Simulation summary

According to HSE06 on r²SCAN geometries, an O atom (neighbours Ga at 1.82 Å (which has 4 O), Ga at 1.88 Å (4 O), In at 2.22 Å (6 O); 1.54 Å from the defect) at an O vacancy holding one H (charge +1; as H on metal; the missing O was bonded to 2 Ga and 1 Zn; nearest metals Ga at 1.8 Å, Ga at 2.0 Å, Zn at 2.7 Å, Zn at 2.9 Å and Zn at 3.2 Å) in InGaZnO₄ quenched into the amorphous state at 3 K ps⁻¹ (remark: such values missed their lab check; a learned potential made the glass) has a quadrupole coupling C_Q of ¹⁷O of 3.67 MHz and a field-gradient asymmetry η of 0.44.
At the HSE06 on r²SCAN geometries level, an O atom (bonded to 3 Ga; 3.47 Å from the defect) at an O vacancy (charge +2; the missing O was bonded to 3 Ga; nearest metals Ga at 1.7 Å, Ga at 2.1 Å, Ga at 2.2 Å, Ga at 2.4 Å and Ga at 3.2 Å) in amorphous indium gallium oxide with an atomic In:Ga ratio of 1:5 (remark: such values missed their lab check; a learned potential made the glass) shows a quadrupole coupling C_Q of ¹⁷O of 5.00 MHz.